Simulation summary

Calculations on an O atom (bonded to 1 Ga and 2 Zn at 1.80 to 1.97 Å) in amorphous gallium zinc oxide with an atomic Ga:Zn ratio of 5:1 (no defects, quench #1) with HSE06 on r2SCAN geometries (remark: such values missed their lab check; a learned potential made the glass) yield a ¹⁷O NMR quadrupolar coupling parameter C_Q of 4.67 MHz. Calculations on an O atom (bonded to 3 In and 1 Ga; to 2 In and 1 Ga without the defect; 3.74 Å from the defect) at interstitial H (charge -1; as a hydroxyl; nearest metals In at 2.6 Å, In at 2.6 Å, In at 2.8 Å, Zn at 3.1 Å and In at 3.2 Å) in amorphous 2:2:1 indium-gallium-zinc oxide with r2SCAN (remark: such values missed their lab check; a learned potential made the glass; metals trap two of the electrons, and in HSE06 such forms are almost never as stable as charge +1; includes a lasting rearrangement of the glass) yield a ¹⁷O NMR quadrupolar coupling parameter C_Q of -4.55 MHz and an electric-field-gradient (EFG) asymmetry η of 0.74. Calculations on an O atom (bonded to 2 In, 1 Ga and 1 Zn; 2.87 Å from the defect) at an O vacancy holding one H (charge +1; as H on metal; the missing O was bonded to 1 In, 1 Ga and 1 Zn; nearest metals Zn at 1.8 Å, Ga at 2.0 Å, In at 2.7 Å, Zn at 3.3 Å and Zn at 3.4 Å) in amorphous 5:1:6 indium-gallium-zinc oxide with HSE06 on r2SCAN geometries (remark: such values missed their lab check; a learned potential made the glass) yield a ¹⁷O NMR quadrupolar coupling parameter C_Q of 2.74 MHz. Calculations on an O atom (bonded to 3 In and 1 Ga; 3.13 Å from the defect) at interstitial H (charge -1; as H on metal; nearest metals Zn at 1.7 Å, Ga at 1.7 Å, Ga at 3.1 Å, In at 3.4 Å and In at 3.4 Å) in amorphous InGaZnO4 with LAK on r2SCAN geometries (remark: such values missed their lab check; a learned potential made the glass; usually not the lowest form at this charge; includes a lasting rearrangement of the glass; the sign means little, as η is near 1) yield a ¹⁷O NMR quadrupolar coupling parameter C_Q of -3.68 MHz. Calculations on an O atom (bonded to 3 In and 1 Ga at 1.87 to 2.36 Å) in amorphous In-Ga-Zn oxide (In:Ga:Zn = 3:1:1) (defect-free, quenched sample 3) with r2SCAN with semicore states (remark: such values missed their lab check; a learned potential made the glass) yield a ¹⁷O NMR quadrupolar coupling parameter C_Q of 3.66 MHz. Calculations on an O atom (bonded to 3 Zn; 1.65 Å from the defect) at interstitial H (charge +1; as a hydroxyl; nearest metals Zn at 2.4 Å, Ga at 2.5 Å, Zn at 2.6 Å, Zn at 2.8 Å and Zn at 2.9 Å) in amorphous 1:3:6 indium-gallium-zinc oxide with r2SCAN (remark: such values missed their lab check; a learned potential made the glass) yield a ¹⁷O NMR quadrupolar coupling parameter C_Q of 2.65 MHz and an electric-field-gradient (EFG) asymmetry η of 0.49. Calculations on an O atom (bonded to 4 In; 3.05 Å from the defect) at an O vacancy (charge +2; the missing O was bonded to 3 In and 1 Ga; nearest metals In at 2.2 Å, Ga at 2.2 Å, In at 2.4 Å, In at 2.7 Å and Zn at 3.0 Å) in amorphous In-Ga-Zn oxide (In:Ga:Zn = 4:1:1) with HSE06 on r2SCAN geometries (remark: such values missed their lab check; a learned potential made the glass; includes a lasting rearrangement of the glass) yield a ¹⁷O NMR quadrupolar coupling parameter C_Q of 3.78 MHz. Calculations on an O atom (bonded to 2 Ga and 1 Zn; 3.90 Å from the defect) at an O vacancy holding one H (charge +1; as H on metal; the missing O was bonded to 2 In and 2 Zn; nearest metals In at 2.1 Å, In at 2.3 Å, Zn at 2.5 Å, Zn at 3.1 Å and In at 3.7 Å) in amorphous 2:1:2 indium-gallium-zinc oxide with r2SCAN (remark: such values missed their lab check; a learned potential made the glass) yield a ¹⁷O NMR quadrupolar coupling parameter C_Q of -4.78 MHz and an electric-field-gradient (EFG) asymmetry η of 0.80. With LAK on r2SCAN geometries, we obtain for an O atom (bonded to 2 In and 2 Ga; to 1 In and 2 Ga without the defect; 3.98 Å from the defect) at interstitial H (charge -1; as a hydroxyl; nearest metals In at 2.4 Å, In at 2.5 Å, Ga at 2.9 Å, Ga at 2.9 Å and In at 3.1 Å) in amorphous 4:2:3 indium-gallium-zinc oxide (remark: such values missed their lab check; a learned potential made the glass; it may ionize in a larger cell; metals trap two of the electrons, and in HSE06 such forms are almost never as stable as charge +1; includes a lasting rearrangement of the glass) a ¹⁷O NMR quadrupolar coupling parameter C_Q of 2.45 MHz. With r2SCAN, we obtain for an O atom (bonded to 4 In; 2.66 Å from the defect) at interstitial H (charge -1; as a hydroxyl; nearest metals In at 2.3 Å, In at 2.4 Å, In at 2.4 Å, In at 2.8 Å and In at 2.9 Å) in amorphous 3:1:2 indium-gallium-zinc oxide (remark: such values missed their lab check; a learned potential made the glass; it may ionize in a larger cell; metals trap two of the electrons, and in HSE06 such forms are almost never as stable as charge +1) a ¹⁷O NMR quadrupolar coupling parameter C_Q of -2.70 MHz and an electric-field-gradient (EFG) asymmetry η of 0.63. Calculations on an O atom (bonded to 2 In, 1 Ga and 1 Zn; 3.76 Å from the defect) at interstitial H (charge -1; as H on metal; nearest metals Zn at 1.8 Å, In at 1.9 Å, Zn at 2.9 Å, Ga at 3.0 Å and Zn at 3.2 Å) in amorphous In-Ga-Zn oxide (In:Ga:Zn = 1:1:2) with LAK on r2SCAN geometries (remark: such values missed their lab check; a learned potential made the glass; usually not the lowest form at this charge) yield a ¹⁷O NMR quadrupolar coupling parameter C_Q of 2.76 MHz. Calculations on an O atom (bonded to 3 Ga; 3.27 Å from the defect) at an O vacancy (charge 0; the missing O was bonded to 3 Ga; nearest metals Ga at 1.5 Å, Ga at 1.6 Å, Ga at 2.2 Å, Ga at 3.4 Å and Ga at 3.5 Å) in non-crystalline Ga2O3 with LAK on r2SCAN geometries (remark: such values missed their lab check; a learned potential made the glass) yield a ¹⁷O NMR quadrupolar coupling parameter C_Q of 4.50 MHz. With LAK on r2SCAN geometries, we obtain for an O atom (bonded to 1 In, 2 Ga and 1 Zn at 1.91 to 2.20 Å) in amorphous In-Ga-Zn oxide (In:Ga:Zn = 1:3:2) (defect-free, quenched sample 5) (remark: such values missed their lab check; a learned potential made the glass) a ¹⁷O NMR quadrupolar coupling parameter C_Q of 2.37 MHz. Calculations on an O atom (bonded to 1 Ga and 2 Zn; 3.38 Å from the defect) at an O vacancy holding one H (charge -1; as H on metal; the missing O was bonded to 1 In and 2 Ga; nearest metals Ga at 1.9 Å, In at 2.0 Å, Ga at 2.7 Å, Zn at 3.1 Å and Zn at 3.3 Å) in amorphous In-Ga-Zn oxide (In:Ga:Zn = 2:1:1) with HSE06 on r2SCAN geometries (remark: such values missed their lab check; a learned potential made the glass; it may ionize in a larger cell; metals trap two of the electrons, and in HSE06 such forms are almost never as stable as charge +1) yield a ¹⁷O NMR quadrupolar coupling parameter C_Q of 5.00 MHz. With LAK on r2SCAN geometries, we obtain for an O atom (bonded to 2 In and 1 Ga; to 3 In and 1 Ga without the defect; 3.72 Å from the defect) at interstitial H (charge +1; as a hydroxyl; nearest metals In at 2.5 Å, In at 2.7 Å, In at 2.7 Å, In at 2.9 Å and In at 3.2 Å) in amorphous indium gallium oxide with an atomic In:Ga ratio of 3:1 (remark: such values missed their lab check; a learned potential made the glass) a ¹⁷O NMR quadrupolar coupling parameter C_Q of 5.51 MHz. Calculations on an O atom (neighbours In at 2.07 Å (which has 5 O), In at 2.16 Å (6 O), In at 2.19 Å (5 O), In at 2.24 Å (5 O); 2.63 Å from the defect) at interstitial H (charge -1; as H on metal; nearest metals In at 1.9 Å, In at 1.9 Å, In at 3.1 Å, Zn at 3.1 Å and Zn at 3.2 Å) in amorphous indium zinc oxide with an atomic In:Zn ratio of 1:2 with LAK on r2SCAN geometries (remark: such values missed their lab check; a learned potential made the glass; usually not the lowest form at this charge; the sign means little, as η is near 1) yield a ¹⁷O NMR quadrupolar coupling parameter C_Q of 2.43 MHz and an electric-field-gradient (EFG) asymmetry η of 0.94.